Relaxed structures from a DFT study of Ir(Me-amd)(CO)2 adsorbed on Ir(111) precovered with 6.2 CN per nm²

They can include metastable forms and reference structures, such as a clean host or a free molecule. Learned potentials proposed many of the starting structures, and made any amorphous part.

A slab (C16H9Ir151N12O2), relaxed in rev-vdW-DF2 with the first 100 atoms held:
190
Lattice="13.643 0 0 -6.8215 11.8152 0 0 0 32.5" pbc="T T F"
Ir 1.364 0.788 6
Ir 4.093 0.788 6
Ir 6.822 0.788 6
Ir 9.55 0.788 6
Ir 12.279 0.788 6
Ir 0 3.151 6
Ir 2.729 3.151 6
Ir 5.457 3.151 6
Ir 8.186 3.151 6
Ir 10.914 3.151 6
Ir -1.364 5.514 6
Ir 1.364 5.514 6
Ir 4.093 5.514 6
Ir 6.822 5.514 6
Ir 9.55 5.514 6
Ir -2.729 7.877 6
Ir 0 7.877 6
Ir 2.729 7.877 6
Ir 5.457 7.877 6
Ir 8.186 7.877 6
Ir -4.093 10.24 6
Ir -1.364 10.24 6
Ir 1.364 10.24 6
Ir 4.093 10.24 6
Ir 6.822 10.24 6
Ir 0 0 8.228
Ir 2.729 0 8.228
Ir 5.457 0 8.228
Ir 8.186 0 8.228
Ir 10.914 0 8.228
Ir -1.364 2.363 8.228
Ir 1.364 2.363 8.228
Ir 4.093 2.363 8.228
Ir 6.822 2.363 8.228
Ir 9.55 2.363 8.228
Ir -2.729 4.726 8.228
Ir 0 4.726 8.228
Ir 2.729 4.726 8.228
Ir 5.457 4.726 8.228
Ir 8.186 4.726 8.228
Ir -4.093 7.089 8.228
Ir -1.364 7.089 8.228
Ir 1.364 7.089 8.228
Ir 4.093 7.089 8.228
Ir 6.822 7.089 8.228
Ir -5.457 9.452 8.228
Ir -2.729 9.452 8.228
Ir 0 9.452 8.228
Ir 2.729 9.452 8.228
Ir 5.457 9.452 8.228
Ir 0 1.575 10.456
Ir 2.729 1.575 10.456
Ir 5.457 1.575 10.456
Ir 8.186 1.575 10.456
Ir 10.914 1.575 10.456
Ir -1.364 3.938 10.456
Ir 1.364 3.938 10.456
Ir 4.093 3.938 10.456
Ir 6.822 3.938 10.456
Ir 9.55 3.938 10.456
Ir -2.729 6.301 10.456
Ir 0 6.301 10.456
Ir 2.729 6.301 10.456
Ir 5.457 6.301 10.456
Ir 8.186 6.301 10.456
Ir -4.093 8.664 10.456
Ir -1.364 8.664 10.456
Ir 1.364 8.664 10.456
Ir 4.093 8.664 10.456
Ir 6.822 8.664 10.456
Ir -5.457 11.028 10.456
Ir -2.729 11.028 10.456
Ir 0 11.028 10.456
Ir 2.729 11.028 10.456
Ir 5.457 11.028 10.456
Ir 1.364 0.788 12.684
Ir 4.093 0.788 12.684
Ir 6.822 0.788 12.684
Ir 9.55 0.788 12.684
Ir 12.279 0.788 12.684
Ir 0 3.151 12.684
Ir 2.729 3.151 12.684
Ir 5.457 3.151 12.684
Ir 8.186 3.151 12.684
Ir 10.914 3.151 12.684
Ir -1.364 5.514 12.684
Ir 1.364 5.514 12.684
Ir 4.093 5.514 12.684
Ir 6.822 5.514 12.684
Ir 9.55 5.514 12.684
Ir -2.729 7.877 12.684
Ir 0 7.877 12.684
Ir 2.729 7.877 12.684
Ir 5.457 7.877 12.684
Ir 8.186 7.877 12.684
Ir -4.093 10.24 12.684
Ir -1.364 10.24 12.684
Ir 1.364 10.24 12.684
Ir 4.093 10.24 12.684
Ir 6.822 10.24 12.684
Ir 2.725 0.009 14.922
Ir 1.362 2.357 14.88
Ir 4.103 2.35 14.928
Ir 6.82 2.364 14.93
Ir 9.535 2.359 14.912
Ir 12.26 2.357 14.896
Ir -0.015 4.717 14.917
Ir 2.718 4.724 14.897
Ir 5.444 4.707 14.913
Ir 8.189 4.709 14.926
Ir 10.908 4.729 14.925
Ir -1.362 7.078 14.918
Ir 1.358 7.083 14.888
Ir 4.076 7.078 14.903
Ir 6.807 7.082 14.903
Ir 9.536 7.07 14.91
Ir -2.74 9.446 14.89
Ir -0.015 9.444 14.9
Ir 2.729 9.445 14.914
Ir 5.434 9.445 14.887
Ir 8.165 9.442 14.929
Ir -1.383 11.809 14.92
Ir 1.357 11.809 14.908
Ir 4.07 11.805 14.901
Ir 6.82 11.801 14.928
Ir 1.282 3.896 17.037
Ir 5.382 6.256 17.036
Ir -4.152 8.621 17.042
Ir 1.347 8.676 17.046
Ir 5.423 1.544 17.119
Ir 10.871 1.505 17.122
Ir -0.009 1.563 17.121
Ir 2.672 1.563 17.1
Ir 8.197 1.559 17.15
Ir 6.781 3.926 17.112
Ir 9.534 3.899 17.115
Ir -2.767 6.291 17.104
Ir -0.021 6.283 17.114
Ir 6.83 8.665 17.113
Ir -5.497 11.013 17.133
Ir -0.038 10.956 17.053
Ir 5.451 11.019 17.094
Ir -1.357 3.944 17.176
Ir 4.081 3.942 17.159
Ir 2.723 6.297 17.162
Ir 8.175 6.31 17.153
Ir -1.348 8.679 17.159
Ir 4.054 8.652 17.161
Ir -2.733 11.016 17.169
Ir 2.684 10.989 17.2
C 12.229 0.814 18.535
C 7.037 1.373 18.72
C 3.277 3.085 18.722
C 7.431 5.418 18.725
C 1.585 6.327 18.745
C -2.151 7.805 18.712
C 5.222 8.522 18.722
C -3.889 10.879 18.744
C 11.138 3.838 18.755
C 2.578 10.961 19.147
N 6.048 1.29 19.399
N 2.666 2.329 19.429
N 6.864 4.597 19.397
N 0.605 6.38 19.437
N -2.746 7.022 19.403
N 6.215 8.475 19.399
N -4.882 10.844 19.423
N 10.186 3.771 19.482
N 12.369 0.743 19.758
N 2.501 10.965 20.317
O 0.225 3.906 20.998
C -0.15 2.839 21.164
H 4.209 9.505 21.43
Ir 12.82 1.112 21.592
H 5.981 9.557 21.645
H 9.826 2.569 21.704
C 5.022 9.826 22.099
N 4.974 11.26 22.296
C 10.23 2.518 22.729
H 1.981 11.4 22.674
C 10.834 0.13 22.885
N 11.184 1.44 22.902
H 10.71 3.475 22.97
C 0.299 1.058 23.109
H 4.929 9.302 23.064
H 9.389 2.369 23.427
C 2.753 11.405 23.459
H 2.898 10.368 23.787
O 1.017 0.99 24.003
H 9.239 0.198 24.308

A slab (C10Ir150N10), relaxed in rev-vdW-DF2 with the first 100 atoms held:
170
Lattice="13.643 0 0 -6.8215 11.8152 0 0 0 32.5" pbc="T T F"
Ir 1.364 0.788 6
Ir 4.093 0.788 6
Ir 6.821 0.788 6
Ir 9.55 0.788 6
Ir 12.279 0.788 6
Ir 0 3.151 6
Ir 2.729 3.151 6
Ir 5.457 3.151 6
Ir 8.186 3.151 6
Ir 10.914 3.151 6
Ir -1.364 5.514 6
Ir 1.364 5.514 6
Ir 4.093 5.514 6
Ir 6.822 5.514 6
Ir 9.55 5.514 6
Ir -2.729 7.877 6
Ir 0 7.877 6
Ir 2.729 7.877 6
Ir 5.457 7.877 6
Ir 8.186 7.877 6
Ir -4.093 10.24 6
Ir -1.364 10.24 6
Ir 1.364 10.24 6
Ir 4.093 10.24 6
Ir 6.822 10.24 6
Ir 0 0 8.228
Ir 2.729 0 8.228
Ir 5.457 0 8.228
Ir 8.186 0 8.228
Ir 10.914 0 8.228
Ir -1.364 2.363 8.228
Ir 1.364 2.363 8.228
Ir 4.093 2.363 8.228
Ir 6.822 2.363 8.228
Ir 9.55 2.363 8.228
Ir -2.729 4.726 8.228
Ir 0 4.726 8.228
Ir 2.729 4.726 8.228
Ir 5.457 4.726 8.228
Ir 8.186 4.726 8.228
Ir -4.093 7.089 8.228
Ir -1.364 7.089 8.228
Ir 1.364 7.089 8.228
Ir 4.093 7.089 8.228
Ir 6.821 7.089 8.228
Ir -5.457 9.452 8.228
Ir -2.729 9.452 8.228
Ir 0 9.452 8.228
Ir 2.729 9.452 8.228
Ir 5.457 9.452 8.228
Ir 0 1.575 10.456
Ir 2.729 1.575 10.456
Ir 5.457 1.575 10.456
Ir 8.186 1.575 10.456
Ir 10.914 1.575 10.456
Ir -1.364 3.938 10.456
Ir 1.364 3.938 10.456
Ir 4.093 3.938 10.456
Ir 6.822 3.938 10.456
Ir 9.55 3.938 10.456
Ir -2.729 6.301 10.456
Ir 0 6.301 10.456
Ir 2.729 6.301 10.456
Ir 5.457 6.301 10.456
Ir 8.186 6.301 10.456
Ir -4.093 8.665 10.456
Ir -1.364 8.665 10.456
Ir 1.364 8.665 10.456
Ir 4.093 8.665 10.456
Ir 6.821 8.665 10.456
Ir -5.457 11.027 10.456
Ir -2.729 11.027 10.456
Ir 0 11.027 10.456
Ir 2.729 11.027 10.456
Ir 5.457 11.027 10.456
Ir 1.364 0.788 12.684
Ir 4.093 0.788 12.684
Ir 6.821 0.788 12.684
Ir 9.55 0.788 12.684
Ir 12.279 0.788 12.684
Ir 0 3.151 12.684
Ir 2.729 3.151 12.684
Ir 5.457 3.151 12.684
Ir 8.186 3.151 12.684
Ir 10.914 3.151 12.684
Ir -1.364 5.514 12.684
Ir 1.364 5.514 12.684
Ir 4.093 5.514 12.684
Ir 6.822 5.514 12.684
Ir 9.55 5.514 12.684
Ir -2.729 7.877 12.684
Ir 0 7.877 12.684
Ir 2.729 7.877 12.684
Ir 5.457 7.877 12.684
Ir 8.186 7.877 12.684
Ir -4.093 10.24 12.684
Ir -1.364 10.24 12.684
Ir 1.364 10.24 12.684
Ir 4.093 10.24 12.684
Ir 6.822 10.24 12.684
Ir 10.912 0.005 14.897
Ir 1.377 2.345 14.911
Ir 6.828 2.35 14.921
Ir -1.365 2.365 14.913
Ir 4.102 2.37 14.913
Ir 0.001 4.724 14.892
Ir 2.726 4.733 14.883
Ir 5.455 4.733 14.93
Ir 8.181 4.722 14.902
Ir 10.914 4.709 14.901
Ir -4.092 7.089 14.893
Ir -1.346 7.098 14.919
Ir 1.357 7.086 14.935
Ir 4.094 7.081 14.898
Ir 6.837 7.089 14.913
Ir -5.452 9.446 14.931
Ir -0.001 9.444 14.947
Ir 2.729 9.444 14.894
Ir -2.731 9.46 14.896
Ir 5.472 9.46 14.931
Ir -4.101 11.811 14.911
Ir -1.358 11.809 14.9
Ir 1.361 11.809 14.879
Ir 6.817 11.796 14.913
Ir 9.548 2.363 14.964
Ir 1.367 3.899 17.038
Ir -2.719 6.293 17.013
Ir -2.724 11.018 17.039
Ir 2.731 11.004 17.035
Ir 0.031 1.588 17.051
Ir 2.668 1.575 17.127
Ir 5.459 1.591 17.136
Ir 8.187 1.598 17.137
Ir 6.801 3.918 17.058
Ir 9.562 3.889 17.136
Ir 4.101 3.951 17.114
Ir 0.016 6.319 17.121
Ir 2.715 6.308 17.149
Ir 5.475 6.272 17.108
Ir 8.198 6.285 17.142
Ir -1.33 8.685 17.13
Ir 4.069 8.681 17.052
Ir 6.844 8.666 17.144
Ir 5.447 10.996 17.12
Ir 10.922 1.598 17.176
Ir -1.362 3.914 17.177
Ir -4.091 8.653 17.156
Ir 1.393 8.654 17.166
Ir -5.467 11.021 17.183
Ir -0.011 11.012 17.172
C 11.438 0.562 18.749
C 4.303 1.384 18.704
C -0.811 4.935 18.746
C 3.162 5.266 18.741
C 8.831 5.346 18.741
C 6.116 7.782 18.733
C -2.951 8.618 18.749
C 7.483 0.134 18.753
C 1.693 8.761 19.098
C -5.465 10.864 19.128
N 8.053 0.994 19.374
N 3.293 1.355 19.358
N 3.625 4.357 19.378
N 9.352 4.484 19.398
N -0.269 5.818 19.361
N 5.598 6.917 19.385
N -1.931 8.651 19.387
N 5.032 11.425 19.358
N 1.941 8.87 20.24
N -5.453 10.701 20.29
